{"compound": "nickel silicide (Ni2Si)", "space_group": "Pnma", "system": "Br bound to the Ni vacancy, energetically preferred site on the Ni sublattice", "method": "DFT (r2SCAN)", "remark": "not checked against measurements; the whole cell distorts with the interstitial, so it may depend much on the cell's size; the small cell strains the interstitial, raising its energy; includes the vacancy's move to another kind of site", "log10 of the vacancies per host atom needed to trap half of the Br (100 °C)": -40.3, "log10 of the vacancies per host atom needed to trap half of the Br (400 °C)": -22.3, "log10 of the vacancies per host atom needed to trap half of the Br (800 °C)": -13.9}
{"compound": "Aurivillius-phase SrBi2Ta2O9", "space_group": "Cmc21", "system": "Ca on Bi's site", "method": "r2SCAN with HSE06 band edges", "remark": "the host's gap is unsure; the carriers probably lie mostly on the host's atoms; this method missed its lab check", "transition level above valence band (+1/-1) [eV]": 0.87, "transition level below conduction band (+1/-1) [eV]": 2.90}
{"compound": "diamond-cubic Ge", "system": "Sn_Ge-C_Ge associate, most stable configuration of each charge state", "method": "hybrid DFT (HSE06)", "change in formation energy at a hydrostatic volume change of -1.5% (charge 0) [meV]": -121, "change in formation energy at a hydrostatic volume change of +1.5% (charge 0) [meV]": 116, "change in formation energy at -2% biaxial strain in the (001) plane in the most favourable orientation (charge 0) [meV]": -218, "change in formation energy at +2% biaxial strain in the (001) plane in the most favourable orientation (charge 0) [meV]": 195, "change in formation energy at -1% strain under uniaxial stress along [110] in the most favourable orientation (charge 0) [meV]": -56, "change in formation energy at +1% strain under uniaxial stress along [110] in the most favourable orientation (charge 0) [meV]": 45}
{"compound": "2-atom Ag nanocluster on Mo(110) with O occupying threefold hollows in a (2×1) superstructure at 50% of a monolayer", "system": "lowest-lying isomer found, unreacted with the support", "method": "DFT (PBEsol)", "remark": "the same calculation in r2SCAN+rVV10 missed its lab check; rests on an intact structure that is metastable against reacting with the surface", "binding energy per atom against isolated adatoms (positive if bound) [eV]": 0.14, "energy to detach one atom as an isolated adatom [eV]": 0.28, "energy per atom relative to the bulk metal [eV]": 0.61, "binding energy per atom against free atoms (positive if bound) [eV]": 2.47}
{"compound": "sublimation Ag2(thd)2(PEt3)2(s) → Ag2(thd)2(PEt3)2(g)", "system": "molecular crystal, space group P-1, Z = 2 in the primitive cell", "method": "r2SCAN-D4//rev-vdW-DF2", "remark": "the same calculation in rev-vdW-DF2 missed its lab check on differences between like compounds", "sublimation enthalpy at 298 K [kJ/mol]": 174.4}
{"compound": "bixbyite In2O3", "system": "Br_O, spin-1/2 center with charge +2 and roughly C1 symmetry", "method": "r2SCAN on HSE06 geometries", "net spin on all the Br atoms [electrons]": 0.22, "net spin on all the In atoms [electrons]": -0.01, "net spin on all the O atoms [electrons]": 0.79}
{"compound": "monoclinic HfO2", "system": "F_i-Nb_Hf associate, most stable configuration of each charge state", "method": "hybrid DFT (HSE06)", "remark": "the supercell may bias an open shell's anisotropy; not checked against measurements", "change in formation energy at a hydrostatic volume change of -1.5% (charge +1, Fermi level at the valence band top) [meV]": -71, "change in formation energy at a hydrostatic volume change of +1.5% (charge +1, Fermi level at the valence band top) [meV]": 50, "change in formation energy at -2% biaxial strain in the (001) plane (charge +1, Fermi level at the valence band top) [meV]": -145, "change in formation energy at +2% biaxial strain in the (001) plane (charge +1, Fermi level at the valence band top) [meV]": 46, "change in formation energy at -1% strain under uniaxial stress along [100] (charge +1, Fermi level at the valence band top) [meV]": -84, "change in formation energy at +1% strain under uniaxial stress along [100] (charge +1, Fermi level at the valence band top) [meV]": 77}
{"compound": "polar o-phase (Pca21) HfO2 (001) film with 6 layers of metal ions and vacuum on both sides", "system": "polar axis c, 1×2 cell, with 2 × (OH⁻ added on the positive face and H⁺ added on the negative face), doped with 1 Y for Hf and 1 interstitial H per 52 Å² cell, dopants in the middle layers", "method": "one-shot HSE06 on r2SCAN+rVV10 orbitals and geometries", "remark": "not checked against measurements; sensitive to the arrangement of H; the k-mesh can miss a band edge", "ionisation energy (polarization's negative face) [eV]": 8.11, "electron affinity (polarization's negative face) [eV]": 2.41}